Computed values

1. elementary step N2H4* + F* → NH2NH* + HF* on Pt(111): harmonic transition-state theory on rev-vdW-DF2 (remark: this method missed its lab check on barriers) log10 of the backward rate constant in s⁻¹ (300 °C, per site at unit coverages) 7.4
2. Me-amd loss from adsorbed Zn(Me-amd)(C2H5) on Ni(111), giving adsorbed Zn(C2H5) and adsorbed Me-amd, Me-amd: N,N'-dimethylacetamidinate: harmonic transition-state theory on optB88-vdW//rev-vdW-DF2 (remark: the same calculation in rev-vdW-DF2 missed its lab check on barriers; no saddle was found on the path) log10 of the backward rate constant in s⁻¹ (300 °C, per site at unit coverages) 9.1, log10 of the reaction probability per collision from the gas (300 °C) 0.0